First-principles data

compound; space group; case; theory; result
Li2LuO6I; R-3, rhombohedral; at p = 8 GPa; PBEsol; "lowest optical phonon at the zone centre (negative if imaginary) 133.6 cm⁻¹; mean electronic relative permittivity 3.869; long-wavelength refractive index (mean over directions) 1.967; birefringence (extraordinary less ordinary index) 0.033"
Hf2SnAs3; P-4m2, tetragonal; -; PBEsol; "lowest optical phonon at the zone centre (negative if imaginary) 66.12 cm⁻¹; resistivity from phonons at 300 K (in the basal plane) 24.11 μΩ cm; resistivity from phonons at 300 K (along c) 102.1 μΩ cm; electron-phonon coupling constant λ 0.472; electrons' mean free path at 300 K 6.752 nm"
InGa3S4Te2; P1, triclinic; -; r²SCAN; formation energy -0.66 eV per atom
RuRh2Pt; I-4m2, tetragonal; uniaxial ε_[001] = +1.5%, ε⊥ = 0; HSE06; lowest optical phonon at the zone centre (negative if imaginary) 136.9 cm⁻¹
LuNbSe4; C2/c, monoclinic; -; PBEsol; volume 23.2 Å³ per atom
SnCu; Cmcm, orthorhombic; -; PBEsol; resistivity at 300 K 7.4 μΩ cm
BaMgHg2Al2; P-3m1, trigonal; -; HISS+SOC; volume 24.7 Å³ per atom
WRu3; I4/mmm; -; r²SCAN+SOC; "density of states within about 0.2 eV of the Fermi level 0.810 states/eV per atom; mean Fermi velocity 4.986 10⁵ m/s"